Computed values

Task: estimate the r2SCAN+rVV10//rev-vdW-DF2 result for N(CH$_3$)$_2$ ligand loss, Al(N(CH$_3$)$_2$)3* → Al(N(CH$_3$)$_2$)2* + N(CH$_3$)$_2$*, on the Al-terminated RuAl(100) surface carrying 11.2 preadsorbed F atoms per nm² (slab area 1.61 × 10⁻¹⁴ cm² per cell) (remark: the same calculation in rev-vdW-DF2 missed its lab check on clean surfaces' barriers; the barrier may be too high, as the path starts above the reactants' lowest state; the layer rearranges into a higher form than its reference, and a lower one may exist; the search may have missed a lower arrangement of the layer; any barrier to entering the layer is left out).
Answer: energy of the transition state relative to the gas-phase reactant -2.06 eV

Q: What does binary-encounter-Bethe (BEB) theory on Hartree-Fock orbitals with an ωB97M-V threshold give for gaseous SiHFBrI (name: bromofluoroiodosilane) (remark: this method missed its lab check)?
A: The peak total electron-impact ionization cross section is 12.3 Å².

Q: What does r2SCAN on HSE06 geometries give for an interstitial Ir atom in monoclinic HfO$_2$ (P2$_1$/c) (charge +2, spin 1/2, about Ci symmetry, nucleus: O with 4 Hf at 2.19 to 2.28 Å, 2.64 Å from the atom with the most spin, mean of 2 alike) (remark: the sign means little, as η is near 1)?
A: The quadrupole coupling eQVzz/h of ¹⁷O is -1.75 MHz.

Q: What does rev-vdW-DF2 with spin-orbit coupling give for a 4-layer GaS slab in the AbbA/BccB/CbbC/BccB stacking order (bottom-up stacking notation, uppercase anions) (remark: not checked against measurements)?
A: The share of the conduction band minimum on layer 1 from the bottom is 21 %, the share of the conduction band minimum on layer 2 from the bottom is 31 %, the share of the conduction band minimum on layer 3 from the bottom is 29 % and the share of the conduction band minimum on layer 4 from the bottom is 18 %.

Q: What does RPBE//r2SCAN+rVV10 give for the etch step (*O)SiF(CH3)2 + HF(g) → *OH + SiF2(CH3)2(g) (HF breaking the last Si-O back bond) on α-cristobalite SiO$_2$(101) at a single-silanol coverage of 4.9 groups/nm² (simulation box with 1.63 nm² in-plane area) (remark: not checked against measurements)?
A: The adsorption energy before reaction (negative if bound) is -0.22 eV, the reaction energy (from the separated reactants to the separated products) is -0.36 eV, the reaction energy (from the separated reactants to the adsorbed products, before desorption) is -0.28 eV and the desorption energy of the gaseous product is -0.08 eV.

Task: estimate the optB88-vdW//rev-vdW-DF2 result for loss of one Cl from adsorbed Mo((CH$_3$)$_3$CN)2Cl$_2$ to give adsorbed Mo((CH$_3$)$_3$CN)2Cl and an adsorbed Cl atom on Mo(110) carrying 11.4 H per nm² (slab area 1.75 × 10⁻¹⁴ cm² per cell) (remark: the same calculation in rev-vdW-DF2 missed its lab check on clean surfaces' barriers; the barrier may be too high, as the path starts above the reactants' lowest state; the clean surface's value is doubtful).
Answer: energy of the transition state less that on the clean surface, both relative to the gas 1.61 eV

Q: What does LAK with a full core hole on r2SCAN geometries give for an O atom (neighbours Ga at 1.90 Å (which has 4 O), In at 2.11 Å (5 O), In at 2.21 Å (6 O), Zn at 2.25 Å (5 O); 3.72 Å from the defect) at an O vacancy (charge 0; the missing O was bonded to 2 In, 1 Ga and 1 Zn; nearest metals Ga at 2.2 Å, Zn at 2.2 Å, In at 2.3 Å, In at 2.6 Å and In at 3.0 Å) in amorphous In-Ga-Zn oxide (In:Ga:Zn = 2:1:1) (1 eV broadening, energy scale calibrated to ZnO's measured peak) (remark: such values missed their lab check; a learned potential made the glass; includes a lasting rearrangement of the glass)?
A: The onset of the O K-edge absorption (where the cross-section reaches 0.25 Mb) is 532.21 eV, the centroid of the O K-edge absorption (over 528 to 548 eV) is 538.24 eV, the peak energy of the O K-edge absorption (1st of 3 peaks) is 535.1 eV, the peak energy of the O K-edge absorption (2nd of 3 peaks) is 537.9 eV and the peak energy of the O K-edge absorption (3rd of 3 peaks) is 542.8 eV.

Task: estimate the r2SCAN on HSE06 geometries result for Cl on O's site next to Zr on Al's site in α-Al2O3 (R-3c) (charge +1, spin 1/2, about C1 symmetry, nucleus: O with 3 Al at 1.85 to 2.04 Å and 1 Zr at 2.20 Å, 2.2 Å from the atom with the most spin) (remark: in a test radical the isotropic part was over 25% off the all-electron value).
Answer: isotropic ¹⁷O hyperfine coupling a -6.57 MHz and axial ¹⁷O hyperfine coupling b (A∥ = a + 2b) -3.51 MHz

Task: estimate the ωB97M-V/SMD//B3LYP-D4 result for aq. H$_2$O$_2$ oxidation of GeH(OH)$_2$-SiH$_3$ (Ge-Si bond, SiGe cluster model) (explicit solvation by 3 extra waters, 1 molar etchant, oxidation in more than one elementary step) (remark: this method missed its lab check; ωB97M-V's barriers for Ge and SiGe are far above those from measured etch rates).
Answer: log10 of the Eyring rate per bond in s⁻¹ (25 °C, 1 mol/L of etchant) -1.3 and log10 of the second-order Eyring rate constant per bond in L mol⁻¹ s⁻¹ (25 °C, dilute limit) -1.3

Q: What does DFT (r2SCAN) give for an In atom (bonded to 6 O; 3.98 Å from the defect) at an O vacancy holding one H (charge -1; as H on metal; the missing O was bonded to 1 In and 2 Ga; nearest metals Ga at 1.7 Å, Ga at 1.9 Å, In at 2.2 Å, In at 3.2 Å and Ga at 3.5 Å) in amorphous In-Ga-O with In:Ga = 1:2 (remark: such values missed their lab check, which had only other elements; a learned potential made the glass; the structure isn't a minimum in HSE06; metals trap two of the electrons, and in HSE06 such forms are almost never as stable as charge +1)?
A: The quadrupole coupling C_Q of ¹¹⁵In is -155 MHz and the field-gradient asymmetry η is 0.83.

Q: What does hybrid DFT (HSE06) give for Sr substituting for Hf next to La substituting for Zr in HfZrO$_4$ (Pc) (atomically ordered alloy, global-minimum geometry for each charge state q) (remark: the supercell may bias an open shell's anisotropy; not checked against measurements)?
A: The change in formation energy at a hydrostatic volume change of -1.5% (charge 0) is 578 meV, the change in formation energy at a hydrostatic volume change of +1.5% (charge 0) is -564 meV, the change in formation energy at -2% biaxial strain in the (001) plane (charge 0) is 924 meV, the change in formation energy at +2% biaxial strain in the (001) plane (charge 0) is -918 meV, the change in formation energy at -1% strain under uniaxial stress along [100] (charge 0) is 61 meV and the change in formation energy at +1% strain under uniaxial stress along [100] (charge 0) is -68 meV.

Q: What does HSE06 on r2SCAN geometries give for an O atom (bonded to 1 In and 2 Ga; 2.47 Å from the defect) at an O vacancy holding one H (charge -1; as H on metal; the missing O was bonded to 2 In and 1 Ga; nearest metals In at 2.0 Å, Ga at 2.2 Å, In at 2.3 Å, In at 3.4 Å and Ga at 3.6 Å) in amorphous oxide with a metal composition of In:Ga:Zn = 3:1:1 (remark: such values missed their lab check; a learned potential made the glass; metals trap two of the electrons, and in HSE06 such forms are almost never as stable as charge +1)?
A: The quadrupole coupling C_Q of ¹⁷O is 4.14 MHz.

Task: estimate the hybrid DFT (HSE06) result for a trivalent silicon defect bonded to three oxygen atoms near the SiO$_2$/Si(001) interface in model 4 (3.8 Å into the amorphous SiO2 from interface 1, total charge +1, reaction: Si-H + H on an anion → bare Si + H2) (remark: one path at one site in one model; the bonds that change differ from those named; this method missed its lab check).
Answer: reverse barrier 0.81 eV

Task: estimate the HSE06 on r2SCAN geometries result for an O atom (bonded to 2 In and 1 Ga; 2.89 Å from the defect) at an O vacancy with one H 2.6 Å away (charge -1; as H on metal; the missing O was bonded to 3 In; the metals nearest to the vacant site are In at 1.9 Å, In at 2.2 Å, In at 2.3 Å, In at 2.9 Å and Zn at 3.2 Å) in amorphous oxide with a metal composition of In:Ga:Zn = 10:1:1 (remark: such values missed their lab check; a learned potential made the glass; it may ionize in a larger cell; metals trap two of the electrons, and in HSE06 such forms are almost never as stable as charge +1).
Answer: quadrupole coupling C_Q of ¹⁷O 3.93 MHz

Q: What does DFT-PBEsol give for monoclinic Hf$_{0.75}$Zr$_{0.25}$O$_2$ (P21/c) alloyed with Si at 6.25% of the metal sites (zero external stress, random alloy modelled by one Hf$_{23}$Zr$_7$Si$_2$O$_{64}$ SQS) (remark: not checked against measurements)?
A: The energy relative to the polar Pca21 phase is -51.5 meV per formula unit.

Q: What does LAK on r2SCAN geometries give for an O atom (bonded to 2 Ga and 1 Zn at 1.86 to 1.97 Å) in amorphous Ga-Zn-O with Ga:Zn = 2:1 (pristine, quenched model 6) (remark: such values missed their lab check; a learned potential made the glass)?
A: The quadrupole coupling C_Q of ¹⁷O is 4.98 MHz.